DFT results

detailed balance with unit sticking on rev-vdW-DF2 predicts that the CH₂CCHCCH/Mo(111) adsorption system (remark: this method missed its lab check on binding energies) has a log10 of the desorption rate constant in s⁻¹ (200 °C) of -36.7, a log10 of the desorption rate constant in s⁻¹ (300 °C) of -26.7 and a log10 of the desorption rate constant in s⁻¹ (400 °C) of -19.8.